Computed values

Compound, Symmetry, System, Method, Result
Pt2CoFe, "P4/mmm, tetragonal", -, DFT (r2SCAN), volume 13.7 Å³/atom
MgNi3B2, P6222, -, DFT (r2SCAN), density 6.27 g cm⁻³; energy above the lowest-energy combination of other phases -119 meV per atom; E_coh per atom 5.05 eV atom⁻¹; density of states at the Fermi energy 0.21 per eV per atom
L11 AgPt, -, -, DFT (r2SCAN), density 15.70 g cm⁻³; energy above the lowest-energy combination of other phases -26 meV per atom; E_coh per atom 4.36 eV atom⁻¹; density of states at the Fermi energy 0.39 per eV per atom
SnGaLuBa2O3, "P4/nmm, tetragonal", (001) slab, DFT (r2SCAN), surface energy per unit area 0.76 J/m2
NbAlSrBaO6, "F-43m, cubic", -, hybrid DFT (HSE06), computed minimum direct energy gap 4.49 eV; computed electronic band gap Eg with SOC included 4.46 eV
Ti11Ba4O26, "P1, triclinic", -, r²SCAN+rVV10, volume 12.9 Å³/atom
GaBa2SbO6, "Fm-3m, cubic", (111) slab, DFT (r2SCAN), surface energy per unit area 1.30 J/m2
In14BiAgLa16O48, "P1, triclinic", -, r²SCANh, computed bandgap energy 1.70 eV
WLuO5, "C2/c, monoclinic", -, r²SCAN+U, modulus of rigidity 18 GPa; tensile modulus 43 GPa
TaPd3, P63/mmc, -, DFT (LDA), density 14.21 g cm⁻³; energy above the lowest-energy combination of other phases 33 meV per atom; density of states at the Fermi energy 0.50 per eV per atom
Co2TcWB2, "Pmc21, orthorhombic", -, DFT (r2SCAN), enthalpy of formation -0.32 eV atom⁻¹
Mo8PdCo7Sr16O48, "P-1, triclinic", -, hybrid DFT (HSE06), volume 12.4 Å³/atom